formula  space group  case  theory  calculated widest gap near the Fermi level [eV]  calculated gap between filled and empty levels [eV]
Ca5MgS6  C2/m, no. 12  neutral Li interstitial, simulation box of 36 atoms  HSE06  3.504  0.000